Simulation summary

- trigonal Al2C2TiV3 in P3m1, trigonal, germanium on the aluminum site (next to 6 Al and 6 V), 1 out of 8: r²SCAN+SOC (remark: doubtful: it includes the strain energy of another functional's geometry) substitution energy E_sub 0.19 eV
- hexagonal AlInO3 in P6_3/mmc, hexagonal, magnesium on the aluminum site, 1 out of 6: PBE substitution energy E_sub 2.56 eV
- 3C-CSi in F-43m, cubic, tin on the silicon site, 1 out of 16: WC (remark: doubtful: it includes the strain energy of another functional's geometry) substitution energy E_sub 2.82 eV
- triclinic CrMn2Te3 in P-1, triclinic, bismuth on the chromium site, 1 out of 4: SevenNet-l3i5 (machine-learned potential) (remark: doubtful: it relaxed to a cell whose proportions differ from the given one's by over 8%) substitution energy E_sub 0.89 eV